Calculated properties

formula, space group, method, compression modulus [GPa]
cubic LaPt3, "Pm-3m, cubic", r²SCAN, 156
W2Ni3P, P63/mmc, r²SCAN, 295
tetragonal Hf6ZnAl2, "I4/mmm, tetragonal", r²SCAN, 116
tetragonal Ta6AuIn, "P4/mmm, tetragonal", r²SCAN, 186
hexagonal KLaO2, "P63/mmc, hexagonal", r²SCAN, 70
orthorhombic V2SiO4, "Pmma, orthorhombic", r²SCAN, 193
Ti3W2B4, Immm, r²SCAN, 256
ZnInNS, Pca21, r²SCAN, 105